Simulation summary

* Al substituting for Ru at the asymmetric 52.2° grain boundary (3 -4 0)/(2 -11 10) (Σ75) in CsCl-type RuAl, lowest arrangement found, 3.0 antisite atoms per nm²: GGA-PBEsol (remark: not checked against measurements) segregation energy from a substitutional site in bulk RuAl (negative if bound) (mean per antisite atom) -1.11 eV